First-principles data

compound  system  functional  remark  result
oxidation of the Si–Ge bond in the SiGe cluster model Si(GeH3)3-GeH3 by H2SO5 in aqueous solution  3 further explicit waters, etchant at 1 mol/L, its parts already together, one-step oxidation  LC-ωPBE-D3(BJ)/SMD//B3LYP-D4  this method missed its lab check  complexation free energy at 25 °C (reactant complex minus separated reactants) 30.9 kJ mol⁻¹; G_TS − G_reactants (separated reactants) for forming Si-O and Ge-O, breaking Si-Ge and O-O and transferring 2 H, at 25 °C 160.4 kJ mol⁻¹; Gibbs free energy of the product complex relative to the separated reactants at 25 °C -393.1 kJ mol⁻¹
splitting of Si(CH3)3-NHSiH3 (model cluster for SiCN) at its Si–N bond by the OH⁻ anion together with the N(CH3)4⁺ cation in aqueous medium  3 further explicit waters, etchant at 1 mol/L, its parts already together, associative path  ωB97M-V/C-PCM//B3LYP-D4  this method missed its lab check  complexation free energy at 25 °C (reactant complex minus separated reactants) 37.7 kJ mol⁻¹; G_rel of the 1st TS (forming Si–O bond, 25 °C, zero at separated reactants) 82.4 kJ mol⁻¹; G(adduct intermediate) − G(separated reactants) at 25 °C 82.9 kJ mol⁻¹; G_rel of transition state 2 (H transfer and Si–N bond rupture, 25 °C, zero at the isolated reactants) 87.7 kJ mol⁻¹; Gibbs free energy of the product complex relative to the separated reactants at 25 °C -21.7 kJ mol⁻¹
aqueous TaO(OH)2-OTaO(OH)2 + F⁻ reaction (Ta–O cleavage, Ta2O5 cluster model)  6 further explicit waters, etchant at 1 mol/L, a path on which the metal first binds the new group  LC-ωPBE-D3(BJ)/SMD//B3LYP-D4  this method missed its lab check; includes the metal's uptake of water; the metal may hold too few waters; forms with a further bridge, which can be much lower, were left out  complexation free energy at 25 °C (reactant complex minus separated reactants) -107.6 kJ mol⁻¹; G_rel of the 1st TS (forming Ta–F bond, 25 °C, zero at separated reactants) -87.7 kJ mol⁻¹; ΔG(INT1) at 25 °C relative to separated reactants (scissile bond intact, incoming non-water ligand coordinated to the metal) -139.3 kJ mol⁻¹; Gibbs free energy of the second transition state (H transfer) relative to the separated reactants at 25 °C -104.4 kJ mol⁻¹; relative free energy of the bond-intact second intermediate bearing a new non-aqua ligand on the metal (25 °C, sum of isolated reactants set to zero) -121.5 kJ mol⁻¹; G(TS3, Ta-O breaking) − ΣG(isolated reactants) at 25 °C -83.3 kJ mol⁻¹
HF-mediated Si–N bond cleavage in the Si(OH)3-NH2 cluster model of SiN_x in water  4 further explicit waters, etchant at 1 mol/L, associative path  ωB97M-V/C-PCM//B3LYP-D4  this method missed its lab check  complexation free energy at 25 °C (reactant complex minus separated reactants) 3.3 kJ mol⁻¹; G_rel of the 1st TS (forming Si–F bond, 25 °C, zero at separated reactants) 14.4 kJ mol⁻¹; G(adduct intermediate) − G(separated reactants) at 25 °C -41.3 kJ mol⁻¹; Gibbs free energy of TS2 (Si–N bond cleavage) relative to the separated reactants at 25 °C -28.5 kJ mol⁻¹; Gibbs free energy of the product complex relative to the separated reactants at 25 °C -42.5 kJ mol⁻¹
aqueous H2O2 oxidation, with HF participating, of the Ge–Si bond in a cluster mimicking SiGe (GeH(SiH3)2-SiH3)  3 further explicit waters, etchant at 1 mol/L, its parts already together, multistep oxidation  PBE0-D3(BJ)/SMD//B3LYP-D4  this method missed its lab check  complexation free energy at 25 °C (reactant complex minus separated reactants) 24.5 kJ mol⁻¹; Gibbs energy change on forming the intermediate (bond not yet broken) from the isolated reactants at 25 °C 109.2 kJ mol⁻¹; Gibbs energy of the second transition state relative to the separated reactants (Ge-O forms, Ge-Si breaks, O-O breaks and 2 H transfers, 25 °C) 113.3 kJ/mol; Gibbs free energy of the product complex relative to the separated reactants at 25 °C -376.4 kJ mol⁻¹
wet-etch step in which aqueous HF cleaves the Si-H bond on silicon (modeled as the cluster SiH(SiH3)2-H)  6 further explicit waters, etchant at 1 mol/L, associative path  ωB97M-V/C-PCM//B3LYP-D4  this method missed its lab check  complexation free energy at 25 °C (reactant complex minus separated reactants) 39.1 kJ mol⁻¹; Gibbs energy change at 25 °C on going from the separated reactants to transition state 1 (Si-F formation accompanied by 2 H transfers) 90.7 kJ mol⁻¹; G(adduct intermediate) − G(separated reactants) at 25 °C 84.4 kJ mol⁻¹; Gibbs energy change from the separated reactants to transition state 2 (Si–H bond scission accompanied by hydrogen transfer) at 25 °C 92.2 kJ mol⁻¹; Gibbs free energy of the product complex relative to the separated reactants at 25 °C -29.1 kJ mol⁻¹
hydrolytic cleavage of the silicon–oxygen bond of the SiO2 model compound Si(OSiH3)(OH)2-OSiH3 by H2O in an aqueous medium  2 further explicit waters, in pure water, associative path  ωB97M-V/C-PCM//B3LYP-D4  this method missed its lab check  complexation free energy at 25 °C (reactant complex minus separated reactants) 14.8 kJ mol⁻¹; G_rel of the 1st TS (forming Si–O bond, 25 °C, zero at separated reactants) 58.2 kJ mol⁻¹; relative free energy ΔG of the adduct IM1 at 25 °C (separated reactants taken as zero) 55.4 kJ mol⁻¹; Gibbs energy ΔG of the 2nd intermediate (addition complex) relative to the infinitely separated reactants at 25 °C 98.1 kJ mol⁻¹; Gibbs free energy of the product complex relative to the separated reactants at 25 °C 30.7 kJ mol⁻¹
NH2O⁻ attack in aqueous solution that breaks the Si–Si bond of Si(OH)2-Si on a (100)-type edge of a ten-atom silicon cage passivated with hydrogen  3 further explicit waters, etchant at 1 mol/L, associative path  PBE0-D3(BJ)/SMD//B3LYP-D4  this method missed its lab check  complexation free energy at 25 °C (reactant complex minus separated reactants) -35.5 kJ mol⁻¹; G_rel of the 1st TS (forming Si–O bond, 25 °C, zero at separated reactants) 15.5 kJ mol⁻¹; relative free energy ΔG of the adduct IM1 at 25 °C (separated reactants taken as zero) -3.4 kJ mol⁻¹; Gibbs free energy of the second intermediate (bond cleaved, new group on the central atom) relative to the separated reactants at 25 °C -32.4 kJ mol⁻¹; free energy of the third activated complex (H transfer) relative to the sum of the individual reactant free energies at 25 °C -9.1 kJ mol⁻¹; Gibbs free energy of the product complex relative to the separated reactants at 25 °C -76.7 kJ mol⁻¹
the aqueous cleavage of the Si-N bond of Si(OSiH3)(NH2)2-NHSiH3 (a cluster model of silicon oxynitride) by H2F3⁻  3 further explicit waters, etchant at 1 mol/L, associative path  ωB97M-V/C-PCM//B3LYP-D4  this method missed its lab check  complexation free energy at 25 °C (reactant complex minus separated reactants) 30.2 kJ mol⁻¹; G_rel of the 1st TS (forming Si–F bond, 25 °C, zero at separated reactants) 45.3 kJ mol⁻¹; relative free energy ΔG of the adduct IM1 at 25 °C (separated reactants taken as zero) -17.2 kJ mol⁻¹; Gibbs free energy of the second transition state (H transfer) relative to the separated reactants at 25 °C 2.8 kJ mol⁻¹; Gibbs energy ΔG of the 2nd intermediate (addition complex) relative to the infinitely separated reactants at 25 °C -25.8 kJ mol⁻¹; ΔG‡ for Si-F bond formation via TS3 measured from the separated reactants at 25 °C 12.9 kJ mol⁻¹
aqueous AlF2(H2O)-NHAl(OH)2(H2O) + HF reaction (Al–N cleavage, AlN cluster model)  3 further explicit waters, etchant at 1 mol/L, a path on which the metal first binds the new group  r2SCAN-D4/SMD//B3LYP-D4  this method missed its lab check; includes the metal's uptake of water; the metal may hold too few waters; forms with a further bridge, which can be much lower, were left out  complexation free energy at 25 °C (reactant complex minus separated reactants) -28.3 kJ mol⁻¹; G_rel of the 1st TS (forming Al–F bond, 25 °C, zero at separated reactants) -3.6 kJ mol⁻¹; ΔG(INT) relative to isolated reactants (bond unbroken, new metal-bound group other than H₂O, T = 25 °C) -49.2 kJ mol⁻¹; G_rel of transition state 2 (H transfer and Al–N bond rupture, 25 °C, zero at the isolated reactants) -2.6 kJ mol⁻¹; Gibbs free energy of the product complex relative to the separated reactants at 25 °C -110.8 kJ mol⁻¹
the aqueous oxidation of the Ge-H bond of GeH(SiH3)2-H (a cluster model of SiGe) by ClO⁻  3 further explicit waters, etchant at 1 mol/L, one-step oxidation  r2SCAN-D4/SMD//B3LYP-D4  this method missed its lab check  complexation free energy at 25 °C (reactant complex minus separated reactants) 31.1 kJ mol⁻¹; Gibbs energy of the transition state relative to the separated reactants (Ge-O forms, H-O forms, Ge-H breaks and O-Cl breaks, 25 °C) 75.2 kJ/mol; Gibbs free energy of the product complex relative to the separated reactants at 25 °C -305.4 kJ mol⁻¹
the aqueous oxidation of the Si-Si bond of SiH(SiH3)2-SiH3 (a cluster model of silicon) by H2O2  2 further explicit waters, etchant at 1 mol/L, multistep oxidation  DLPNO-CCSD(T)/CBS//B3LYP-D4 plus ωB97M-V/SMD solvation  this method missed its lab check  complexation free energy at 25 °C (reactant complex minus separated reactants) 29.7 kJ mol⁻¹; G_rel of the 1st TS (forming Si–O bond, 25 °C, zero at separated reactants) 132.4 kJ mol⁻¹; Gibbs energy change on forming the intermediate (bond not yet broken) from the isolated reactants at 25 °C 120.5 kJ mol⁻¹; ΔG(TS2) vs. separated reactants (Si–O formation, Si–Si and O–O scission, H transfer, 25 °C) 135.3 kJ mol⁻¹; Gibbs free energy of the product complex relative to the separated reactants at 25 °C -461.6 kJ mol⁻¹